Computed values

We ran DFT-PBEsol on Ga₃ScO₆ in No. 8 (-1.2% biaxial strain in the (001) plane) and found that its lattice constant a is 12.39 Å, its lattice constant b is 3.072 Å, its lattice constant c is 5.931 Å, its density is 5.289 g/cm³, its mean distance to the nearest neighbour is 1.875 Å and its shortest distance from Ga to its first shell of neighbours is 1.835 Å.
When Fe₃Co₃PtNi₅ in No. 6 (+2.4% uniaxial strain along [001]) is calculated with DFT-PBEsol, the net moment is 1.37 μB per atom.
When SnGeSSe3 in P3m1 is calculated with GLLB-SC, the hole mass (harmonic mean over directions) is 0.475 m_e.
When ZrGeSi4N8 in Pm is calculated with SevenNet-l3i5+D3(BJ) (machine-learned potential), the energy of formation is -0.99 eV per atom.